First-principles data

Compound & Symmetry & Functional & in-plane (ab) hole effective mass [m₀] & Effective hole mass along the crystallographic c axis [m₀] \\
\hline
RbAgSe & P-6m2 & r2SCAN+rVV10 & 0.32 & 6.9 \\